{"formula": "BaCu2Si", "sg": "C2/m", "xc": "HSE06", "theoretical band gap [eV]": 0.00}
{"formula": "Pd", "sg": "R-3m", "case": "(0001) surface, 6.8 Å film", "xc": "MS1", "theoretical band gap [eV]": 0.00, "measured": "bulk Pd (Fm-3m): band gap 0 eV (a metal, no gap)"}
{"formula": "Cs3VO2S2(100) surface", "sg": "Imm2", "case": "6.5 Å thick film", "xc": "HSE06", "theoretical band gap [eV]": 3.56}
{"formula": "SrBiO3", "sg": "R3", "xc": "DD-RSH-CAM", "theoretical band gap [eV]": 3.50}
{"formula": "MgY2Cu2", "sg": "P4/mbm", "xc": "HISS+SOC", "theoretical band gap [eV]": 0.00}
{"formula": "ZrNi5B2(100) surface", "sg": "Immm", "case": "5.1 Å thick film", "xc": "r2SCAN", "theoretical band gap [eV]": 0.00}
{"formula": "cadmium(II) oxide(0001) surface", "sg": "P6_3/m", "case": "5.6 Å thick film", "xc": "HSE06", "theoretical band gap [eV]": 2.36, "measured": "bulk CdO (Fm-3m): optical gap 2.1 eV (mostly optical values, may exceed electronic gap)"}
{"formula": "titanium orthosilicate", "sg": "P6_3mc", "xc": "BEEF-vdW", "theoretical band gap [eV]": 4.15}